Computed values

Calculations on the point defect He_i in calcium manganese nitride (Ca5Mn2N6) in Pm, monoclinic with r²SCAN yield a binding energy E_b of one inserted He atom of -0.23 eV, a relaxation volume Ω_rel of an interstitial helium atom of 1.6 Å3 and a change in total magnetic moment of the cell on adding one He atom of 0.00 Bohr magnetons.

Calculations on the point defect He_i in zirconium niobium oxide (Zr3NbO) in Pm-3m, cubic with r²SCAN yield a binding energy E_b of one inserted He atom of -2.79 eV, a relaxation volume Ω_rel of an interstitial helium atom of 4.4 Å3 and a change in total magnetic moment of the cell on adding one He atom of 0.00 Bohr magnetons.

Calculations on the point defect He_i in ScPt2In intermetallic in P63/mmc, hexagonal with r²SCAN yield a binding energy E_b of one inserted He atom of -1.59 eV, a relaxation volume Ω_rel of an interstitial helium atom of 3.4 Å3 and a change in total magnetic moment of the cell on adding one He atom of 0.00 Bohr magnetons.

With r²SCAN, we obtain for the point defect He_i in Ni2IrGa3 intermetallic in Cmmm, orthorhombic (remark: in a cell of 18 atoms) a binding energy E_b of one inserted He atom of -0.88 eV and a relaxation volume Ω_rel of an interstitial helium atom of 2.1 Å3.

Calculations on the point defect He_i in calcium magnesium nitride (CaMg5N4) in P63/mmc, hexagonal with r²SCAN yield a binding energy E_b of one inserted He atom of -0.85 eV, a relaxation volume Ω_rel of an interstitial helium atom of 2.1 Å3 and a change in total magnetic moment of the cell on adding one He atom of 0.00 Bohr magnetons.

With r²SCAN, we obtain for interstitial He in Na3VO4 in P-1 (remark: in a cell of 16 atoms) a binding energy E_b of one inserted He atom of -0.18 eV and a relaxation volume Ω_rel of an interstitial helium atom of 32.0 Å3.

With r²SCAN, we obtain for the point defect He_i in scandium technetium arsenide (ScTc4As2) in P42/mnm, tetragonal (remark: in a cell of 28 atoms) a binding energy E_b of one inserted He atom of -2.36 eV and a relaxation volume Ω_rel of an interstitial helium atom of 5.8 Å3.

Calculations on the point defect He_i in yttrium hafnium nitride (Y2HfN3) in Immm, orthorhombic with r²SCAN yield a binding energy E_b of one inserted He atom of -2.88 eV, a relaxation volume Ω_rel of an interstitial helium atom of 5.1 Å3 and a change in total magnetic moment of the cell on adding one He atom of 0.00 Bohr magnetons.

With r²SCAN, we obtain for the point defect He_i in magnesium hafnium nitride (Mg2Hf3N) in R3m, rhombohedral a binding energy E_b of one inserted He atom of -1.91 eV, a relaxation volume Ω_rel of an interstitial helium atom of 6.5 Å3 and a change in total magnetic moment of the cell on adding one He atom of -1.44 Bohr magnetons.

Calculations on the point defect He_i in nickel aluminum silicide (Ni7Al6Si2) in R-3m, rhombohedral with r²SCAN yield a binding energy E_b of one inserted He atom of -1.66 eV, a relaxation volume Ω_rel of an interstitial helium atom of 3.8 Å3 and a change in total magnetic moment of the cell on adding one He atom of 0.00 Bohr magnetons.

With r²SCAN, we obtain for the point defect He_i in pyrochlore lanthanum hafnium oxide (remark: in a cell of 22 atoms) a binding energy E_b of one inserted He atom of -0.92 eV and a relaxation volume Ω_rel of an interstitial helium atom of 2.5 Å3.

With r²SCAN, we obtain for the point defect He_i in Si5O4N4 in Pmc21, orthorhombic a binding energy E_b of one inserted He atom of -0.27 eV.

Calculations on the point defect He_i in platinum silicide (PtSi) in I4/mcm, tetragonal with r²SCAN yield a binding energy E_b of one inserted He atom of -0.16 eV, a relaxation volume Ω_rel of an interstitial helium atom of 0.8 Å3 and a change in total magnetic moment of the cell on adding one He atom of 0.00 Bohr magnetons.

Calculations on the point defect He_i in nickel platinum phosphide (NiPtP6) in C2/m, monoclinic with r²SCAN yield a binding energy E_b of one inserted He atom of -0.10 eV, a relaxation volume Ω_rel of an interstitial helium atom of 0.6 Å3 and a change in total magnetic moment of the cell on adding one He atom of 0.00 Bohr magnetons.

Calculations on the point defect He_i in epsilon-titanium monoxide with r²SCAN yield a binding energy E_b of one inserted He atom of -3.26 eV, a relaxation volume Ω_rel of an interstitial helium atom of 5.4 Å3 and a change in total magnetic moment of the cell on adding one He atom of 1.74 Bohr magnetons.

With r²SCAN, we obtain for the point defect He_i in Hf4Ir2Pd2Sn2SbAs in R3m, rhombohedral a binding energy E_b of one inserted He atom of -0.99 eV, a relaxation volume Ω_rel of an interstitial helium atom of 2.4 Å3 and a change in total magnetic moment of the cell on adding one He atom of 0.00 Bohr magnetons.

With r²SCAN, we obtain for the point defect He_i in scandium rhodium germanide (ScRh3Ge2) in Imma, orthorhombic a binding energy E_b of one inserted He atom of -1.30 eV, a relaxation volume Ω_rel of an interstitial helium atom of 3.5 Å3 and a change in total magnetic moment of the cell on adding one He atom of 0.00 Bohr magnetons.

With r²SCAN, we obtain for the point defect He_i in cerium rhodium gold silicide (CeRhAuSi) in Cmcm, orthorhombic a binding energy E_b of one inserted He atom of -1.39 eV, a relaxation volume Ω_rel of an interstitial helium atom of 5.1 Å3 and a change in total magnetic moment of the cell on adding one He atom of 0.00 Bohr magnetons.

Calculations on the point defect He_i in Nb6AsSeS6 in Pm, monoclinic with r²SCAN yield a binding energy E_b of one inserted He atom of -0.02 eV, a relaxation volume Ω_rel of an interstitial helium atom of 0.5 Å3 and a change in total magnetic moment of the cell on adding one He atom of 0.00 Bohr magnetons.